Computed values

formula & case & functional & remark & (+1/-1) charge transition level below the conduction band minimum, between the most stable site of each charge state [eV] \\
\hline
interstitial hydrogen in amorphous InGaZnO4 quenched at 3 K/ps & mean over samples & HISS & a learned potential made the glass; not checked against measurements; some of its traps are shallow in r2SCAN, and may ionise in a larger cell & -0.36 \\